Computed values

formula & space group & system & method & remark & result \\
\hline
tetragonal NiNb & P4/mmm & in the unit cell of VNi & HISS & without LO-TO splitting & highest zone-center phonon 354 cm-1 \\
rhombohedral ordered Mg$_{0.4}$Cd$_{0.6}$S & R$\bar{3}$m & - & hybrid DFT (HSE06) & - & volume 19.2 Å³/atom \\
orthorhombic Hg$_{2}$CdTe$_{3}$ & Cmc2$_{1}$ & - & DFT (PBEsol) & - & transverse speed of sound in a polycrystal 1.368 km/s; elastic Debye temperature 140.8 K \\
Ta2Ti2C3 & R3m & - & PET-MAD-S 1.6 (machine-learned potential) & - & formation energy -0.80 eV/atom \\